Calculated properties

When Im3̄m Nb(110) on Pnma InSbS₃(001) is calculated with r2SCAN+rVV10 with HSE06 band edges (remark: this method failed a lab check: a barrier's change between two metals on one substrate), the electron barrier is 0.13 eV and the hole barrier is 2.02 eV.

When NiGe on 6H-SiC(0001) is calculated with r2SCAN with HSE06 band edges (remark: this method failed its lab check), the electron barrier is 1.28 eV and the hole barrier is 1.63 eV.

We ran r2SCAN+rVV10 with HSE06 band edges on monolayer WSe2 on Cr(110) (remark: this method failed a lab check: a barrier's change between two contacts, against spectra) and found that its electron barrier is 0.759 eV and its hole barrier is 0.99 eV.

When Fm3̄m CoSi₂(111) on Pm3̄m RbHgF₃(100) is calculated with r2SCAN+rVV10 with HSE06 band edges (remark: this method failed a lab check: a barrier's change between two metals on one substrate), the electron barrier is -0.06 eV and the hole barrier is 2.29 eV.

We ran r2SCAN+rVV10 with HSE06 band edges on Hf-ended SrHfO₃(010) (orthorhombic perovskite structure) covered by NiAl(110) and found that its electron barrier is 2.42 eV.

We ran r2SCAN+rVV10 with HSE06 band edges on R3̄m Bi(011̄2) on P6₃mc AlN(101̄0) (remark: this method failed a lab check: a barrier's change between two metals on one substrate) and found that its electron barrier is 3.10 eV and its hole barrier is 2.55 eV.

We ran r2SCAN with HSE06 band edges on the Hf₂Ga₃/GaAs(100) interface (remark: this method failed its lab check) and found that its electron barrier is 0.53 eV and its hole barrier is 0.69 eV.

When the V/ZnSe(001) interface is calculated with r2SCAN with HSE06 band edges (remark: this method failed a lab check: a barrier's change between two contacts on one III–V crystal; this method failed a lab check: a barrier's change between two nitrides or other such compounds on Si or Ge), the electron barrier is 1.17 eV and the hole barrier is 1.12 eV.

We ran r2SCAN with HSE06 band edges on the W₅Si₃/AlSb(001) interface (remark: this method failed its lab check) and found that its electron barrier is 1.02 eV and its hole barrier is 0.56 eV.

We ran r2SCAN with HSE06 band edges on PtSn4 on InAs(110) (remark: this method failed its lab check) and found that its electron barrier is -0.31 eV and its hole barrier is 0.56 eV.

We ran r2SCAN+rVV10 with HSE06 band edges on YAlO₃(001) (orthorhombic perovskite structure) covered by Zn(0001) and found that its electron barrier is 3.43 eV.

We ran r2SCAN+rVV10 with HSE06 band edges on Fm3̄m ThSe(100) on I4/mmm Ba₂SnO₄(001) (remark: this method failed a lab check: a barrier's change between two metals on one substrate) and found that its electron barrier is 0.10 eV and its hole barrier is 4.32 eV.